{"compound": "Si3N4 in the amorphous state", "system": "reaction Si-N + H2S → Si-SH + H-N of one molecule with one Si-N bond, attack at the Si of one SiN4 unit, 1.81 Å bond taken as typical, leaving N shared by 3 Si at 114° and 125° to this bond", "method": "rev-vdW-DF2 on r2SCAN+rVV10 geometries", "remark": "barely checked against measurements; a learned potential made the glass; other bonds change too; probably about 0.2 eV too low, to judge by coupled cluster on molecules; the highest of 2 saddles; a higher saddle may lie on the way", "transition-state energy (relative to the free gas and the empty glass) [eV]": 4.74}